## rutile MgF2, point defect W(i)
DFT-r2SCAN results
remark: this charge state isn't settled
d_min(W–F), q = -1: 2.27 angstrom